Simulation summary

Formula  System  Theory  Result
SiH2Cl2 oxidative addition at Rh(Me-amd)(CO)2 forming RhH(Me-amd)(SiHCl2)(CO)2 in the gas phase  Me-amd: N,N'-dimethylacetamidinate  ωB97X-D3(BJ)  first reactant's Hirshfeld charge on rhodium 0.22 e; Si–H bond length (reacting bond, second reactant) 1.47 Å; Mayer bond order of the reacting Si-H bond in the second reactant 0.94; Hirshfeld partial charge on the Si atom of the second reactant 0.35 e
the gas-phase oxidative addition Rh(acac)(cod) + CH3OH → RhH(CH3O)(acac)(cod)  acac: acetylacetonate, cod: 1,5-cyclooctadiene  ωB97X-D3(BJ)  first reactant's Hirshfeld charge on rhodium 0.34 e; O–H bond length (reacting bond, second reactant) 0.96 Å; Mayer bond order of the reacting O-H bond in the second reactant 0.98; Hirshfeld partial charge on the O atom of the second reactant -0.26 e
the gas-phase oxidative addition Rh(C2H4)2(acac) + N2H4 → Rh(C2H4)2(acac)(NH2)2  acac: acetylacetonate  ωB97X-D3(BJ)  first reactant's Hirshfeld charge on rhodium 0.36 e; r_N–N (reacting bond, reactant 2) 1.42 Å; Mayer bond order of the reacting N–N bond in the second reactant 1.08; q(N) (Hirshfeld, reacting atom of reactant 2) -0.23 e